At the PBEsol level, the (11-20) surface of LaTlSSe [R3m] (10.7 Å film) shows an E_vac − E_CBM of 2.79 eV.

According to PBEsol, a (10-10) slab of Cu4GaPt [P-3m1, No. 164] (slab thickness = 10.8 Å) has a density of states N(E) averaged over approximately E_F ± 0.2 eV of 0.353 states/eV per atom.

At the PET-OMat-S (machine-learned potential) level, Hf3Ni2Si4 [C2/m, No. 12] shows a B_0 of 166 GPa.

At the HSE12 level, Y3Au2Zn3 [Cmcm] shows a density of states N(E) averaged over approximately E_F ± 0.4 eV of 0.553 states/eV per atom.

According to PBEsol, Ca_{Na} (site 1 of 2) in AgCl6Na2Pb [R3, No. 146] (1/8 substitution) has an energy of substitution of -3.35 eV.

At the PBEsol level, O12VW4 [I4/mmm, No. 139] shows a density of states N(E) averaged over approximately E_F ± 0.4 eV of 0.310 states/eV per atom, a degree of spin polarisation around E_F of 26.74 % and a maximum local spin moment of 2.000 μB.

At the r²SCAN level, Al substituting for Ga in Ti6Ga2C [Fm-3m] (1 in 8) shows a density of states N(E) averaged over approximately E_F ± 0.4 eV of 0.907 states/eV per atom, a degree of spin polarisation around E_F of -13.16 %, a total magnetic moment per cell of 12.21 μB and a maximum local spin moment of 0.319 μB.

At the LDA level, FeGaV2 [Ama2, No. 40] shows a density of states N(E) averaged over approximately E_F ± 0.2 eV of 0.640 states/eV per atom.

At the HSE06 level, Mo_{Si} in pyrite-type N2Si (1/16 substitution) shows a theoretical largest gap near E_F of 2.774 eV, a theoretical energy of the lowest unoccupied state relative to the highest occupied state of 1.910 eV, a total magnetic moment per cell of 2 μB and a maximum local spin moment of 1.270 μB.

At the HSE06 level, the (010) surface of YAlN2 [Pna21] (7.0 Å film) shows a mean distance to the closest neighbouring atom of 1.922 Å, a slab thickness between the outermost nuclei of 5.532 Å and a shortest interatomic distance of 1.795 Å.

At the r²SCAN+SOC level, V_{C}^× (site 3 of 3) in C3Hf3N2Ti2 [R3m, No. 160] (40-atom cell, chemical potentials of the pure elements) (remark: doubtful: it includes the strain energy of another functional's geometry) shows a formation enthalpy of 1.87 eV.

At the HSE06 level, the (311) surface of Cu3Sn [Pm-3m] (10.3 Å film) (remark: doubtful: it includes the strain energy of another functional's geometry) shows a surface energy γ of 1.05 J/m2.